r2SCAN predicts that an O atom (bonded to 1 In and 3 Ga; 2.96 Å from the defect) at interstitial H (charge -1; as H on metal; nearest metals Ga at 1.5 Å, Zn at 2.5 Å, In at 2.6 Å, Zn at 2.9 Å and In at 3.3 Å) in melt-quenched amorphous InGaZnO4 (quench rate 270 K/ps) (remark: not checked against measurements; a learned potential made the glass; usually not the lowest form at this charge; without the cell's charged background, about 0.2 eV higher per unit of positive charge; with the core hole its sign may differ) has an initial-state oxygen 1s core-electron binding energy minus its mean value in the film without defects of 0.20 eV and an initial-state ΔBE(O 1s) vs. the same atom without the defect of -0.25 eV.